Computed values

Compound, System, Theory, Remark, "Surface reaction energy ΔE, each adsorbate in its own cell [eV]"
decomposition of adsorbed cyclo[C(CCH)CCHCHCHCH] to adsorbed cyclo[C(C)CCHCHCHCH] and adsorbed CH on Ru(10-15), -, r2SCAN+rVV10//rev-vdW-DF2, not checked against measurements, -0.43
H2* + F* → HF* + H* on Mo(110) predosed to 10.7 F per nm², surface cell area 1.12 nm², RPBE//rev-vdW-DF2, "not checked against measurements; an adsorbed state may be short-lived; the layer rearranges into a higher form than its reference, and a lower one may exist; the layer has a lower arrangement that the search missed", 0.26